| Compound | Symmetry | Case | Theory | Total magnetic moment per atom [μ_B/atom] |
|---|---|---|---|---|
| RbCeOSe | Pmm2, #25 | (001) in-plane biaxial strain of +2.4% | PBEsol | 0.2 |